First-principles data

Within MACE-MPA-0 (machine-learned potential), Cd₃Zn₃SeOTe₄ (space group Cm, monoclinic) is found to have a largest normal-mode wavenumber at the simulation cell's Brillouin-zone center of 398.9 cm⁻¹.
Within MACE-MPA-0 (machine-learned potential), ZnGePSb (space group Cm) is found to have a largest normal-mode wavenumber at the simulation cell's Brillouin-zone center of 335.6 cm⁻¹.
Within rVV10, ScSeCl (space group P6₃mc, hexagonal) is found to have a largest normal-mode wavenumber at the simulation cell's Brillouin-zone center of 317.2 cm⁻¹.
Within LDA, Al₂Te₅ (aluminum telluride) (space group I4/m, tetragonal) is found to have a largest normal-mode wavenumber at the simulation cell's Brillouin-zone center of 340.2 cm⁻¹.
Within GFN1-xTB (tight binding), ordered Sn₀.₁₂₅Ge₀.₁₂₅Si₀.₇₅ (space group Cm, monoclinic) is found to have a largest normal-mode wavenumber at the simulation cell's Brillouin-zone center of 472.2 cm⁻¹ and a ΔE_mix vs. C2/m SnSi₃ and C2/m GeSi₃ of -35.36 meV per atom.
ordered Au₂Te₀.₅Se₀.₅ (space group P4mm, tetragonal) was studied in optB88-vdW, where its largest normal-mode wavenumber at the simulation cell's Brillouin-zone center equals 205.3 cm⁻¹.
K2HgBrCl3 (space group Cm) was studied in r²SCAN, where its largest normal-mode wavenumber at the simulation cell's Brillouin-zone center equals 252.4 cm⁻¹.
Within PBEsol, MgZn₄S₃Te₂ (space group Cm, monoclinic) is found to have a largest normal-mode wavenumber at the simulation cell's Brillouin-zone center of 343.7 cm⁻¹.
Within MACE-MPA-0 (machine-learned potential), Y₂BC₃ (space group Imm2, orthorhombic) is found to have a largest normal-mode wavenumber at the simulation cell's Brillouin-zone center of 665.6 cm⁻¹.
Ag₂HgSiTeSe₃ (space group Pmn2₁, orthorhombic) was studied in r²SCAN, where its largest normal-mode wavenumber at the simulation cell's Brillouin-zone center equals 416.4 cm⁻¹ and its ΔE_mix vs. Pmn21 Ag₂HgSiTe₄ and Pmn21 Ag₂HgSiSe₄ equals 13.66 meV per atom.
Within r²SCAN, Mg₂SnO₄ (magnesium tin oxide) (space group Pbam, orthorhombic) is found to have a largest normal-mode wavenumber at the simulation cell's Brillouin-zone center of 704.0 cm⁻¹.
Within PET-OMAD-S+D3(BJ) (machine-learned potential), La4Lu3ScO12 (space group P-1) is found to have a largest normal-mode wavenumber at the simulation cell's Brillouin-zone center of 575.0 cm⁻¹ and a ΔE_mix vs. Pnma LaLuO₃ and Pnma LaScO₃ of 0.747 meV per atom.